Calculated properties

rocksalt barium selenide [Fm-3m, No. 225] / DFT-PBEsol / G_VRH 22.82 GPa / isotropic Young's modulus in the Voigt–Reuss–Hill (VRH) scheme 57.63 GPa / elastic stiffness c11 93.95 GPa / elastic stiffness c12 13.73 GPa / elastic stiffness c44 15.35 GPa / VRH Poisson's ratio 0.263
NaYS2 (sodium yttrium sulfide) [R-3m, No. 166] / PET-OMAD-S (machine-learned potential) / G_VRH 32.07 GPa / isotropic Young's modulus in the Voigt–Reuss–Hill (VRH) scheme 78.49 GPa / elastic stiffness c11 104.1 GPa / elastic stiffness c12 28.12 GPa / elastic stiffness c13 23.87 GPa / elastic stiffness c33 73.14 GPa
Ba2MoWO8 [I-4, No. 82] / DFT-PBEsol / G_VRH 25.15 GPa / isotropic Young's modulus in the Voigt–Reuss–Hill (VRH) scheme 66.64 GPa / highest phonon frequency at q = 0 for the cell used in the calculation 918.5 cm-1 / mixing enthalpy with respect to I41/a BaMoO4 and I41/a BaWO4 0.189 meV atom⁻¹ / VRH Poisson's ratio 0.325 / longitudinal sound velocity v_l (polycrystalline) 4.103 km s⁻¹
B1 zinc oxide / DFT-PBEsol / G_VRH 69.44 GPa / isotropic Young's modulus in the Voigt–Reuss–Hill (VRH) scheme 185.5 GPa / elastic stiffness c11 257.5 GPa / elastic stiffness c12 153.3 GPa / elastic stiffness c44 84.16 GPa / highest phonon frequency at q = 0 for the cell used in the calculation 454.6 cm-1; vs experiment: ZnO (hexagonal, P63mc): Young's modulus = 122 GPa (polycrystal, 293 K); ZnO (zincite, P63mc): shear modulus = 44.2 GPa (polycrystal, 298 K, 99% dense, ultrasonic interferometry)
K2CaF4 [I4/mmm, No. 139] / SevenNet-l3i5 (machine-learned potential) / G_VRH 20.47 GPa / isotropic Young's modulus in the Voigt–Reuss–Hill (VRH) scheme 51.72 GPa / elastic stiffness c11 79.62 GPa / elastic stiffness c12 10.63 GPa / elastic stiffness c13 19.03 GPa / elastic stiffness c33 71.20 GPa
tetragonal lead titanate [P4mm, No. 99], at a pressure of 5 GPa / PET-OMAD-S (machine-learned potential) / G_VRH 67.93 GPa / isotropic Young's modulus in the Voigt–Reuss–Hill (VRH) scheme 175.9 GPa / elastic stiffness c11 295.9 GPa / elastic stiffness c12 121.8 GPa / elastic stiffness c13 102.3 GPa / elastic stiffness c33 142.2 GPa; vs experiment: PbTiO3 (P4mm) at ambient pressure: Young's modulus = 81 GPa (298 K), C11 = 235 GPa (single crystal, Brillouin scattering), C13 = 77 GPa (single crystal, Brillouin scattering), C33 = 105 GPa (single crystal, Brillouin scattering); PbTiO3 (tetragonal, P4mm) at ambient pressure: C12 = 90 GPa
PdPtGe [I-4m2] / PET-OMat-S (machine-learned potential) / G_VRH 38.80 GPa / isotropic Young's modulus in the Voigt–Reuss–Hill (VRH) scheme 107.4 GPa / elastic stiffness c11 194.8 GPa / elastic stiffness c12 148.9 GPa / elastic stiffness c13 136.4 GPa / elastic stiffness c33 171.9 GPa
Zr2TaB6 [R-3m] / PET-OMAD-S (machine-learned potential) / G_VRH 203.4 GPa / isotropic Young's modulus in the Voigt–Reuss–Hill (VRH) scheme 471.2 GPa / highest phonon frequency at q = 0 for the cell used in the calculation 767.3 cm-1 / mixing enthalpy with respect to P6/mmm ZrB2 and P6/mmm TaB2 -19.17 meV atom⁻¹ / VRH Poisson's ratio 0.158 / longitudinal sound velocity v_l (polycrystalline) 7.827 km s⁻¹